First-principles data

According to optB88-vdW, tetragonal Cu₃SbSe₄ [I4̄2m, No. 121] has a calculated band gap Eg of 0.0 eV. Measurements on it find a band gap of 0.31 eV (300 K, reported gaps scatter widely, probably defects, absorption). At the HSEsol level, SeOCl2 [P21/m] shows a calculated band gap Eg of 4.0 eV. At the optPBE-vdW level, rhombohedral Pb₇SSe₅Te [R3m, No. 160] (+3% uniaxial deformation along [0001], cell otherwise fixed) shows a calculated band gap Eg of 0.4 eV. At the AM05 level, monoclinic PbGeAs₂O₈ [C2/m, No. 12] shows a calculated band gap Eg of 3.1 eV. At the HSE06 hybrid DFT level, cubic AgPd₂Zn [Fm3̄m, No. 225] shows a calculated band gap Eg of 0.0 eV. According to r2SCAN+D3(BJ), monoclinic MgBiF₆ [C2/m, No. 12] has a calculated band gap Eg of 0.0 eV. According to MVS, Co2AuSn [P4/mmm] (+1% biaxial strain in the (100) plane) has a calculated band gap Eg of 0.0 eV. At the HSE06 hybrid DFT level, tetragonal La₂Ni₄GaSi₃ [P4̄m2, No. 115] shows a calculated band gap Eg of 0.0 eV. According to HSE06 hybrid DFT, Sr2Zr3O8 [C2/m] (at 4 GPa) has a calculated band gap Eg of 5.6 eV. According to WC, 15R-SiC [R3m, No. 160] has a calculated band gap Eg of 1.9 eV. When it is measured, the band gap is 3.0 eV (15R, indirect). At the vdW-DF-cx level, triclinic Zn₄HgSeTe₄ [P1, No. 1] (+1.6% (001) biaxial strain) shows a calculated band gap Eg of 0.7 eV. At the GAM level, monoclinic Ti₂Nb₄Ni₉ [Cm, No. 8] shows a calculated band gap Eg of 0.0 eV. According to DFT-LDA, triclinic C₁₀H₁₀Cl₂HgN₆O₂ [P1̄, No. 2] has a calculated band gap Eg of 2.2 eV. According to HSE06 hybrid DFT, TiNbSi4 [C2/m] has a calculated band gap Eg of 0.0 eV. At the HSE06+D3 level, triclinic C₁₀H₁₂N₄O₅Te [P1, No. 1] shows a calculated band gap Eg of 3.8 eV. At the HSE06 hybrid DFT level, SnTe2 [P63mc] (-3% biaxial strain in the (0001) plane, other dimensions held) shows a calculated band gap Eg of 0.0 eV. According to M06-SX, Zn6SSe2Te3 [Amm2] has a calculated band gap Eg of 1.9 eV. At the sX-LDA level, hexagonal RbKNaP [P6₃mc, No. 186] shows a calculated band gap Eg of 0.4 eV. At the PBE0@PBE level, tetragonal Pb₂SnZr₃O₉ [P4/mmm, No. 123] shows a calculated band gap Eg of 3.8 eV. At the RS-DDH level, monoclinic C₆H₆BrN [P2₁/m, No. 11] (at p = 1.5 GPa) shows a calculated band gap Eg of 5.9 eV. According to HSE06 hybrid DFT, tetragonal SmSeF [P4/nmm, No. 129] (lattice parameters set to SmSF values) (remark: doubtful) has a calculated band gap Eg of 0.5 eV. According to HSE06 hybrid DFT, hexagonal Mo₄AuGeC₂ [P6̄m2, No. 187] (-2.4% uniaxial deformation along [112̄0], cell otherwise fixed) has a calculated band gap Eg of 0.0 eV. According to HSE06 hybrid DFT, cubic SrCu₃Si₄O₁₂ [Im3̄, No. 204] has a calculated band gap Eg of 4.1 eV. According to HSE06 hybrid DFT, MgLa2CoAg [P4/mmm] has a calculated band gap Eg of 0.0 eV. According to HSE06 hybrid DFT, tetragonal YInCu₂O₂Se₂ [P4mm, No. 99] has a calculated band gap Eg of 0.0 eV. According to HSE06 hybrid DFT, cubic NiMo [Pm3̄m, No. 221] has a calculated band gap Eg of 0.0 eV. According to mBEEF, triclinic CH₃N₃O₂Se [P1̄, No. 2] (+0.8% (010) biaxial strain) has a calculated band gap Eg of 4.1 eV. At the HISS level, MgLi5Mn3Ni3 [Imm2] shows a calculated band gap Eg of 0.0 eV. At the HISS level, triclinic Hf₄CN₂ [P1, No. 1] (ordered P1 structure with 25% unlike-atom pairs) shows a calculated band gap Eg of 0.0 eV. At the HISS level, ludlockite PbFe₄As₁₀O₂₂ (remark: not the ground state) shows a calculated band gap Eg of 3.2 eV. At the HISS level, MnFe5CoGe [P2/m] (+1% biaxial strain in the (100) plane) shows a calculated band gap Eg of 0.0 eV. At the r2SCAN meta-GGA level, tetragonal RbLiCdSe₂ [I4̄m2, No. 119] shows a calculated band gap Eg of 2.0 eV.